Calculated properties

| Crystal | Space group | System | Theory | Remark | Result |
|---|---|---|---|---|---|
| NiAl | No. 221 | Cu_Ni–O_Ni pair (with O off-center), CsCl type structure, 108-site supercell, 4.94 Å apart, on lattice sites 4.05 Å apart, sharing no host neighbours, O beside 4 Al and 1 Ni | RPBE on rescaled r2SCAN geometries | not checked against measurements; may include binding to the vacancy beside O | binding energy E<sub>b</sub> (positive values indicate an attractive interaction) 0.008 eV |
| aqueous conversion of [Ta(C5H9NO2)(OH)5] (octahedral, singlet, ligand bound by 1 carboxyl O, protonated at amine N) to [Ta(C5H8NO2)(OH)4] (octahedral, singlet, ligand bound by 1 amine N and 1 carboxyl O) | - | balanced by liquid water; ligand, in any protonation state: L-prolinate | ωB97M-V/SMD//B3LYP-D4 with 12 explicit outer waters and a learned potential's vibrations | not checked against measurements; unsure by about 10 kJ/mol | standard Gibbs energy change at 25 °C 3.0 kJ mol⁻¹ |
| cubic GaAs | - | S dopant on an As site neighboring a H interstitial defect, in its lowest form at each charge | hybrid DFT (HSE06) | - | V<sub>rel</sub> (q = 0) 3.0 Å³; formation energy sensitivity to equibiaxial tensile strain in the (001) plane for the defect with charge 0, ∂E<sub>form</sub>/∂ε -16 meV/%; strain derivative of the defect formation energy for uniaxial stress along [110] (tensile strain positive), charge state 0, minimum over defect orientations -20 meV/%; dE_f/dε for uniaxial stress ∥ [110] (ε > 0 in tension, q = 0, max. over orientations) 4 meV/% |
| cubic In<sub>2</sub>O<sub>3</sub> | - | Mo dopant on an In site neighboring a H interstitial defect, on the In site with 6 O neighbours at a mean 2.19 Å, net spin 1 μB at charge +3 and 2 μB at charge +2 | DD-r2SCAN | a lower electronic state was found; the pair isn't bound at some charges; the host also self-traps holes; such barriers missed their lab check, and real ones can be far lower | Marcus barrier for hole capture in charge state +2 0.31 eV |
| amorphous InGaZnO_x (In/Ga/Zn molar ratio 4/1/1) | - | O atom (bonded to 3 In and 1 Ga at 1.88 to 2.32 Å), defect-free, quenched sample 7 | LAK on r2SCAN geometries | such values missed their lab check; a learned potential made the glass | C_Q (e²qQ/h) of ¹⁷O -3.08 MHz |
| interstitial-type H defect near the interface of an orthorhombic Hf<sub>0.5</sub>Zr<sub>0.5</sub>O<sub>2</sub>(100) layer on non-crystalline SiO<sub>2</sub> | - | 6.2 Å into the orthorhombic Hf0.5Zr0.5O2 from interface 2, bonded to 1 O at charge +1, bonded to 1 Hf + 1 Zr at charge -1 | TASK | one site in one model; its depth differs with its charge; the same calculation in HSE06 missed its lab check | (+1/-1) charge transition level above the VBM of orthorhombic Hf<sub>0.5</sub>Zr<sub>0.5</sub>O<sub>2</sub> 3.39 eV |
| (101) face of low cristobalite (SiO<sub>2</sub>) bearing 4.9 F atoms per nm² | - | etch step (*O)3SiF + H(g) → (*O)2SiF• + *OH (H• breaking the Si-O back bond, from the O side), 1.63 nm² cell | transition-state theory on RPBE//r2SCAN+rVV10 | r2SCAN+rVV10 missed its lab check on barriers; a lower path may exist; semilocal DFT tends to lower or remove radicals' barriers | log10 of the reaction rate per free site in s⁻¹ from the gas phase at 1 Torr and 25 °C -22.3; log10 of the reaction rate per free site in s⁻¹ from the gas phase at 1 Torr and 250 °C -10.5; log10 of the reaction rate per free site in s⁻¹ from the gas phase at 1 Torr and 600 °C -4.2 |
| clean Mo(110) surface | - | surface Mo atom (bonded to 10 Mo, and to F of the adsorbate; 0.1 Å above the adsorbate-free surface's top heavy atom) beside intact adsorbed SiMe3F, coverage 0.89 per nm² | PBEsol ΔSCF on r2SCAN+rVV10 geometries | its lab check passed, but had no case like this; at best metastable, as a reacted form is lower | Mo 3d5/2 binding energy (referenced to the Fermi level, calibrated to one measured line) 227.83 eV; Mo 3d5/2 binding energy shift relative to the substrate peak -0.07 eV |
| Ir(C<sub>2</sub>H<sub>4</sub>)<sub>2</sub>(O2C5H7) adsorbed on CO-precovered Ir(111) at 5.6 CO nm⁻² | - | 1.61 nm² cell, acac: acetylacetonate | rev-vdW-DF2 | this method missed its lab check on clean surfaces; it may split as it lands; it binds differently on the clean surface | coverage-induced change in adsorption energy from the clean surface (positive if weaker) 0.87 eV |
| NH<sub>2</sub> on clean ZrN(100) | - | coverage 0.73 per nm², intact | rev-vdW-DF2 | the program warned about an electronic state | shortest adsorbate–surface N–Zr distance 2.38 Å |
| orthorhombic Hf0.5Zr0.5O2 between TiN(111) electrodes | - | Hf atom (bonded to 4 O at 2.00 to 2.17 Å, 1 H at 2.24 Å and 1 Ti at 2.96 Å; bonded to the added H; 2.8 Å into the orthorhombic Hf0.5Zr0.5O2 from the electrode's outer plane that the polarization points away from) at interstitial H (1.8 Å into the orthorhombic Hf0.5Zr0.5O2 from the electrode's outer plane that the polarization points away from) in a stack | PBEsol ΔSCF on r2SCAN geometries | atoms' shifts narrowly missed their lab check; one small model of the interface; the stack's own moments are left out; a final state screened by an electron from the metal, up to 1 eV under the poorly screened one; the oxide's binding energies are probably too high | Hf 4f binding energy relative to gas-phase HfF<sub>4</sub> (solid referenced to the Fermi level, gas to the vacuum level) -8.80 eV |
| additional germanium atom in the amorphous Ti<sub>35</sub>Al<sub>15</sub>N<sub>50</sub> matrix | - | relaxed from the largest voids, mean over sites | PBEsol on r2SCAN geometries | not checked against measurements; a learned potential made the glass | E<sub>sol</sub> (ref. bulk Ge) 1.20 eV |